Calculated properties

Compound	Space group	Case	Theory	Volume [Å³ per atom]
KLaHf2O6	No. 38	-	SevenNet-0 (machine-learned potential)	14.1
K2GaBO4	F-43m	at 2.5 GPa	DFT-LDA	13.2